Calculated properties

Calculations on cubic Ba2TiSnO6 (space group Fm-3m, #225) with MACE-MPA-0 (machine-learned potential) yield a mean atomic volume of 13.8 Å3/atom.
Calculations on monoclinic Ti3VSi4 (space group Pm, #6) with DFT (LDA) yield a N(E) within ~0.2 eV of EF of 0.550 states/eV per atom.
Calculations on an atomically thin sheet of AgBiCl4 with LAK yield an E_vac − E_VBM of 6.89 eV.
Calculations on Ruddlesden-Popper Sr2ZrO4 (space group I4/mmm) (+1% uniaxial strain along [110]) with DFT (PBEsol) yield a strain energy Es of 0.689 meV/atom and a uniaxial tensile stress (negative in compression) of 1.527 GPa.
Calculations on Nd2CuO4 (space group I4/mmm) (-1.5% uniaxial strain along [001]) with DFT (LDA) yield a mean strain normal to the load axis of 0.266 %.
Calculations on CuAu-ordered Ga2PAs (uniaxial strain ∥ [001]: +0.5%) with DFT (PBEsol) yield a mean strain normal to the load axis of -0.149 %.
Calculations on cubic ZrO2 (space group Fm-3m) with DFT (LDA) yield a calculated E_gap of 3.24 eV. Experimentally, it has a band gap of 5.8 eV (cubic fluorite, indirect).
Calculations on diamond cubic Si (space group Fd-3m) with modified Tersoff (force field) yield a Hill-averaged shear modulus GH of 68.92 GPa, a VRH-averaged elastic modulus E of 168.3 GPa, an elastic constant C11 of 172.5 GPa, an elastic constant C12 of 64.63 GPa, an elastic constant C44 of 81.18 GPa and a ν_VRH of 0.221. Experiment gives Si (Fd-3m) a shear modulus of 68.1 GPa (Voigt average of single-crystal constants), a Young's modulus of 162 GPa, a C11 of 167.4 GPa (single crystal, 298 K), a C12 of 64 GPa (single crystal, 300 K), a C44 of 80 GPa (cubic, single crystal, 298 K, adiabatic) and a Poisson's ratio of 0.27 (single crystal, in (100) plane).
Calculations on WSnO4 (space group Pnna) with DFT (PBEsol) yield a d_max from Sn to its first coordination shell of 2.352 angstrom.
With DFT (PBEsol), we obtain for monoclinic MnFe2 (space group C2/m, #12) (uniaxial strain ∥ [001]: +1.2%) a net magnetization of 0.00 μ_B/atom.
With revPBE, we obtain for orthorhombic HfZrNbN3 (space group Imm2, #44) (ε_biax = +2.25% in the (100) plane) a calculated E_gap of 0.00 eV.
With PET-OMat-S+D3(BJ) (machine-learned potential), we obtain for orthorhombic Rb2SnO2 (space group P2_12_12_1, #19) (ε_biax = -0.5% in the (001) plane) (remark: without LO-TO splitting) an ω_max(Γ) of 575 cm⁻¹.